Simulation summary

formula, space group, case, theory, remark, work function [eV]
yttrium scandium selenide YScSe₂, "P3̄m1, #164", "(101̄0) slab, 9.9 Å thin film", HISS, -, 3.36
Mg2Ir2Si, P4/mbm, "(100) surface, 6.1 Å film", TM, -, 3.93
platinum telluride PtTe, "P4₂/mmc, #131", "(101) slab, 6.8 Å thin film", r2SCAN+SOC, -, 5.11
Sr4SnP, P4/mmm, "(101) surface, 4.4 Å film", HSE12, -, 2.16
zirconium niobium nitride ZrNbN, "P4/nmm, #129", "(101) slab, 9.1 Å thin film", DFT-r2SCAN, -, 3.90
intermetallic Ti₃MoCu₂, "P4/mmm, #123", "(110) slab, 8.9 Å thin film", DFT (LDA), -, 4.60
tantalum tungsten oxide TaWO₄, -, "slab model of the (100) surface, thickness ≈ 8 Å, indexed as {001} in the underlying tetragonal cell, Nb substituted for the outermost Ta", DFT-PBEsol, "doubtful: the cells may differ in a second way, such as a distortion that only some of them made, so their differences needn't come from the stated change", 3.52
intermetallic YNiZn₃, "P2₁/m, #11", "(001) slab, 13.0 Å thin film", vdW-DF, -, 2.70
Ba2CaFeO6, Fm-3m, "(110) surface, 5.8 Å film", DFT-r2SCAN, -, 4.67
intermetallic PtCu₄, -, "slab model of the (001) surface, ≈7 Å thick, Cu → Ag substitution at the outermost Cu sites", DFT-PBEsol, -, 4.91
intermetallic Zr₂ZnIn, -, "slab model of the (100) surface, thickness ≈ 11 Å, indexed as {110} in the underlying tetragonal cell, Ga substituted for the outermost In", DFT-PBEsol, -, 3.78
intermetallic Ti₂PtCuAl₂, "P6̄m2, #187", "(112̄0) slab, 6.5 Å thin film", DFT-PBEsol, -, 4.75
intermetallic Ag₄ZnIn₂, "C2/m, #12", "(100) slab, 11.9 Å thin film", DFT (LDA), -, 4.32
molybdenum silicide MoSi₂, -, "slab model of the (101) surface, ≈12 Å thick, Si → Ge substitution at the outermost Si sites", DFT-HSE06, -, 4.95
intermetallic CoPdNi, "C2/m, #12", "(100) slab, 5.3 Å thin film", DFT-HSE06, doubtful, 4.24
intermetallic Nb₅V, "C2/m, #12", "(110) slab, 6.1 Å thin film", DFT-r2SCAN, -, 3.50
intermetallic RhPt₂Pd₈, "C2/m, #12", "(001) slab, 11.8 Å thin film", DFT-PBEsol, -, 5.05
MnRhNiGa, F-43m, "(110) surface, 6.2 Å film", DFT-HSE06, -, 4.35
Mg3Y4Ru2, P2/m, "(110) surface, 13.6 Å film", DFT-PBEsol, -, 3.23
barium gold arsenide BaAu₄As₂, -, "slab model of the (100) surface, ~12 Å thick, indexed on the ordered crystal's axes, outermost Au replaced by Hg", DFT-r2SCAN, -, 4.39
tungsten titanium carbide WTi₃C₄, "I4/mmm, #139", "(100) slab, 8.6 Å thin film", DFT-PBEsol, -, 4.04
ytterbium nickel phosphide YbNi₄P₂, "P4₂/mnm, #136", "(001) slab, 8.8 Å thin film", r2SCAN-L, -, 4.08
GdFe2B2, I4/mmm, "(101) surface, 10.0 Å film", DFT-HSE06, doubtful, 4.77
VW8, I4/mmm, "(100) surface, 4.7 Å film", DFT-PBEsol, -, 4.09
intermetallic V₅Cr₄Ni, "P4/mmm, #123", "(110) slab, 4.1 Å thin film", HSEsol, -, 4.72
Nb, -, "slab model of the (111) surface, ≈11 Å thick, Nb → W substitution at the outermost Nb sites", DFT-r2SCAN, -, 5.08
intermetallic Ir₆CoGa₅, "Immm, #71", "(001) slab, 19.1 Å thin film", DFT-r2SCAN, doubtful, 5.10
intermetallic TaWMo₂, "Imm2, #44", "(010) slab, 9.0 Å thin film", DFT-r2SCAN, -, 4.61
ZrHfS₂Te₂, "C2/m, #12", "2D form, thickness of 3 layers", r2SCAN+SOC, -, 5.05
MoTi₂Ge₂Si₄, -, "slab model of the (001) surface, ~13 Å thick, indexed on the ordered crystal's axes, outermost Si replaced by Sn", DFT-PBEsol, -, 3.69
C14 Laves phase EuMg₂, -, "(101̄0) slab, 10.8 Å thin film", DFT-r2SCAN, -, 2.93
NbMn4P2, P42/mnm, "(001) surface, 3.6 Å film", r2SCAN+rVV10, -, 4.53